InGaZnO4 in a low-density amorphous state at 5.24 g/cm³, O atom (of a hydroxyl; neighbours In at 2.12 Å (which has 6 O), In at 2.22 Å (5 O); H at 0.974 Å; 0.97 Å from the defect) at interstitial H (charge -1; as a hydroxyl; nearest metals In at 2.4 Å, In at 2.5 Å, Zn at 2.6 Å, Zn at 2.8 Å and Ga at 3.1 Å) by LAK on r2SCAN geometries (remark: such values missed their lab check; a learned potential made the glass; metals trap two of the electrons, and in HSE06 such forms are almost never as stable as charge +1; includes a lasting rearrangement of the glass; the sign means little, as η is near 1) -> ¹⁷O NMR quadrupolar coupling parameter C_Q 5.66 MHz, asymmetry ηQ of the quadrupole coupling tensor 0.91